ZnScO2 [R3m] / r²SCAN / formation energy -2.7 eV atom⁻¹
In4AlN5 [I-4] / r²SCAN / formation energy -0.4 eV atom⁻¹
Cu2MgSiTe4 [C2] / r2SCAN+rVV10 / formation energy -0.3 eV atom⁻¹
Ca2La3Ge5 [Cmcm] / r²SCAN / formation energy -0.8 eV atom⁻¹
Hg1 O3 V1 [R-3c, rhombohedral] / r²SCAN / formation energy -1.6 eV atom⁻¹
Al1 Cr1 F1 O4 [P6_3/mmc, hexagonal] / r2SCAN+rVV10 / formation energy -2.5 eV atom⁻¹
Ba1 Cu4 O5 [P4/m, tetragonal] / r²SCAN / formation energy -1.2 eV atom⁻¹
Pt2CrTiO6 [Cmmm] / r2SCAN+U / formation energy -1.7 eV atom⁻¹